Computed values

GGA-PBE predicts that Fe9PtNi2 [No. 123] has a magnetization M of 2.15 μB/atom.

GFN1-xTB (tight binding) gives LiC6 [No. 191] (biaxially strained by +3% in the (0001) plane, cell otherwise fixed) a density of states within about 0.2 eV of the Fermi energy of 0.208 states/eV per atom, a strain energy of 51.26 meV atom⁻¹ and a mean in-plane stress σ∥ (positive = tensile) of 29.91 GPa.